First-principles data

formula & space group & case & functional & harmonic mean of the directional hole effective masses [mₑ] \\
\hline
PbBeZn₂S₄ & P3m1, trigonal & at the lattice parameters of PbBeZn₂Se₄ & GLLB-SC & 0.587 \\
C₄H₆Cl₁₀Si₄ & P1̄, triclinic & pressurized to 2 GPa & LDA & 1.670 \\
KBiHf2O6 & Amm2 & - & r²SCAN+rVV10 & 1.743 \\
C5RuSe5 & C2/c & at 2 GPa & r²SCAN+rVV10 & 0.936 \\